{"compound": "NbZrTiO6", "space_group": "P3m1", "method": "MS2", "net magnetization [μB per atom]": 0.1}
{"compound": "FeAl2B6", "space_group": "C2/m", "method": "PW91", "net magnetization [μB per atom]": 0.2}